Calculated properties

HSE06+D3 predicts that ordered MgSe₀.₂S₀.₈ (space group No. 160) has an average volume per atom of 17.3 Å^3/atom.
DFT-r2SCAN gives Sr₃Cl₂F₄ (space group No. 139) an average volume per atom of 18.6 Å^3/atom.
DFT-r2SCAN predicts that ordered Sr₀.₈Ca₀.₂O (space group No. 10) has an average volume per atom of 17.2 Å^3/atom.
DFT-r2SCAN gives Sc₃CH₃F₈ (space group No. 8) an average volume per atom of 14.0 Å^3/atom.
r2SCAN+rVV10 predicts that KHf2Se4 (space group Cmcm) has an average volume per atom of 28.7 Å^3/atom.
r2SCAN+rVV10 gives chalcopyrite GaAlAs2 (space group I-42d) an average volume per atom of 22.6 Å^3/atom.
DFT-r2SCAN predicts that NaRh2B2 (space group Fddd) has an average volume per atom of 14.0 Å^3/atom.
DFT-r2SCAN predicts that Ti₄CuC₃ (space group No. 194) has an average volume per atom of 11.5 Å^3/atom.